DFT results

Q: What does r²SCAN give for the silicon–magnesium complex (Si_Ga–Mg_Ga) in gallium arsenide (charge state 0)?
A: The Bader charge of Ga (mean over 2 atoms 5.3 Å from the defect's centre) is 0.67 e and the Bader charge of Ga (one atom 6.0 Å from the defect's centre) is 0.66 e.